Compound	Space group	Case	Functional	Remark	Result
zirconium	P6<sub>3</sub>/mmc	brittle cleavage parallel to the (11-20) crystallographic plane, cleaved between atomic layers spaced 1.62 Å apart	r2SCAN meta-GGA	not checked against measurements; r2SCAN probably overstates the clean faces' magnetism	Griffith work of fracture after relaxation in a 1×1 in-plane cell (both fracture surfaces together) 3.53 J m⁻²; unrelaxed work of separation (both surfaces combined) 3.74 J m⁻²; theoretical cohesive strength for rigid-block separation 17.4 GPa; separation δ at maximum traction 0.8 Å; rigid decohesion energy per bond crossing the cleavage plane 0.56 eV
iridium	Fm-3m	decohesion at a (111) layer of vanadium atoms substituting for iridium, Γ_V = 3.91 nm⁻² (1 per 4 primitive 2D cells), cell charge q = 0, cleaved between atomic planes spaced by 2.22 Å	r2SCAN meta-GGA	not checked against measurements	relaxed W<sub>sep</sub> (total for the two surfaces) 5.38 J m⁻²
Y	P63/mmc	cleavage on the (11-20) plane, cut between atomic planes 1.84 Å apart	RPBE on rescaled r2SCAN geometries	not checked against measurements	Griffith work of fracture after relaxation in a 1×1 in-plane cell (both fracture surfaces together) 1.877 J m⁻²; unrelaxed work of separation (both surfaces combined) 1.938 J m⁻²; maximum traction under rigid separation (estimated at the r2SCAN peak-traction opening) 8.21 GPa
Cu-Be compound CuBe	Pm-3m	brittle cleavage parallel to the (111) crystallographic plane, cleaved between atomic layers 0.77 Å apart, one surface Cu-terminated and the other Be-terminated	RPBE on rescaled r2SCAN geometries	not checked against measurements	Griffith work of fracture after relaxation in a 1×1 in-plane cell (both fracture surfaces together) 3.74 J m⁻²; unrelaxed work of separation (both surfaces combined) 4.17 J m⁻²; maximum traction under rigid separation (estimated at the r2SCAN peak-traction opening) 24.1 GPa
Rh	Fm-3m	cleavage through a sheet of Ir on Rh sites in the (111) plane, 4.0 Ir per nm² or 1 per 4 primitive cells of the plane, neutral cell, cut between atomic planes 2.19 Å apart	PBEsol on rescaled r2SCAN geometries	not checked against measurements	relaxed W<sub>sep</sub> (total for the two surfaces) 4.98 J m⁻²
boron nitride	P6<sub>3</sub>mc	brittle cleavage parallel to the (10-10) crystallographic plane, wurtzite, cleaved across the 1.47 Å interlayer spacing, mixed B/N termination on both faces	HSE06 on r2SCAN geometries	not checked against measurements	Griffith work of fracture after relaxation in a 1×1 in-plane cell (both fracture surfaces together) 4.37 J m⁻²